[DFT (PBEsol)] amorphous SiO2 with 4.1 OH per nm², band of the rock of CH3 bonded to Si (the highest in wavenumber of 3 such; 2 modes per cell) at the reacting site after the step O-H* + SiMe3(NEt2) → O-SiMe2(NEt2)* + CH4, 1.5 nm² cell (remark: not checked against measurements; one small patch, and a learned potential made the glass; the product may have lower forms; rough, from few k-points): in-plane infrared intensity I_x + I_y per cell = 160 km/mol